Computed values

1. InAg2Mg2, (100)-oriented film, about 8 Å thick, orientation given in the ordered crystal's axes, with mercury in place of the outermost silver: HISS (remark: doubtful) electron work function 4.05 eV
2. TlMo2O2Cl7 in P-1, Sb substituting for Mo (5-fold site), 1 in 8: PBEsol average nearest-neighbor distance at the doped site 1.804 Å, per-atom volume change ΔV/V0 7.037 %
3. Zn8SSe7 in P1, neutral Se vacancy (site 1 of 5), 32-atom cell: DD-r2SCANH calculated largest energy gap near the Fermi level 2.876 eV, calculated E_LUMO − E_HOMO 2.876 eV
4. (100) Al3Cu8 surface in C2/m, t_film = 8.0 Å: PBEsol surface energy σ 1.97 J m⁻²